Computed values

Experimentally, BiFeO3 (R3c) has a density of 8.37 g/cm³. Calculations on BiFeO3 (space group Pm-3m, no. 221) with r2SCAN (remark: not the ground state) yield a theoretical density of 8.794 g/cm3, an avg. NN distance rNN of 2.109 Å, a lattice parameter along the a axis of 3.895 Å and a ⟨dNN⟩ (Fe site, 6-fold coordination) of 1.947 Å.

With rev-vdW-DF2, we obtain for niobium dioxide (NbO2) (space group P6_3/mmc, no. 194) a density of states within about 0.4 eV of the Fermi energy of 0.668 states/eV per atom.

With r2SCAN, we obtain for InGa5AsBi5 (space group P3m1, no. 156) (in the unit cell of InGa5AsSb5) an avg. NN distance rNN of 2.617 Å and a ⟨dNN⟩ (Bi site, 4-fold coordination) of 2.671 Å.

Calculations on C4Se6 (space group P2_1/c, no. 14) with CAM-B3LYP yield a calculated min. direct gap of 4.533 eV.

Calculations on Tl8Al (space group I4/mmm) (on the lattice of In8Al) with PET-OMat-S (machine-learned potential) yield a second-order elastic constant C11 of 55.83 GPa, a second-order elastic constant C12 of 37.63 GPa, a second-order elastic constant C13 of 50.77 GPa, a second-order elastic constant C33 of 54.80 GPa and a second-order elastic constant C44 of 9.27 GPa.

Calculations on GaCrB2O6 (space group R-3, no. 148) ([0001] axis strained by +2.25%, remaining dimensions unchanged) with PBEsol (remark: doubtful) yield a hole conductivity effective mass (directional harmonic mean) of 4.084 m_0.

With MACE-MPA-0 (machine-learned potential), we obtain for Al6AgNiRh4 (space group C2/m, no. 12) a lowest optical-branch frequency at the BZ center (negative for an imaginary mode) of 84.93 1/cm.

Calculations on CrAuPd6 (space group P4/mmm) with PBEsol (remark: not the ground state) yield a density of states within about 0.2 eV of the Fermi energy of 1.413 states/eV per atom, a spin polarisation near the Fermi level of 39.18 %, a Hill-averaged shear modulus GH of 58.77 GPa, an E_VRH of 160.1 GPa, a second-order elastic constant C11 of 290.2 GPa and a second-order elastic constant C12 of 123.7 GPa.

Calculations on beta-MnNi with r2SCAN yield a density of states within about 0.2 eV of the Fermi energy of 0.524 states/eV per atom, an average band velocity magnitude at EF of 4.193 10⁵ m/s, a spin polarisation near the Fermi level of -39.04 %, a largest single-site spin moment (m_max) of 3.885 Bohr magnetons and an orbital magnetic moment μL of the most magnetic species of 0.002 Bohr magnetons.

Calculations on In2Al2SeS3 (space group C2/m) (C2/m order with 40% unlike pairs) with PBEsol yield a heat of formation of -0.73 eV per atom.

Calculations on WMo2Ni2 (space group I4mm) (-2.4% uniaxial strain along [001]) with TASK yield a calculated band gap of 0.00 eV.

Calculations on Bi2PbLa (space group P4/mmm, no. 123) with PBEsol yield a heat of formation of -0.58 eV per atom.